{"formula": "ordered Mo3Sn0.5Si0.5", "sg": "P4/mmm, #123", "xc": "BLYP", "DOS within ~0.2 eV of EF [states/eV per atom]": 0.853}
{"formula": "TaNb5Ir2", "sg": "P-4m2", "xc": "PBEsol", "calculated band gap Eg [eV]": 0.00}
{"formula": "MnZnF4", "sg": "P-1, #2", "xc": "PET-OMat-S (machine-learned potential)", "remark": "not the ground state", "K0 [GPa]": 82}
{"formula": "V3Re4Si", "sg": "Pmmm, #47", "xc": "PBEsol", "enthalpy of formation [eV/atom]": -0.34}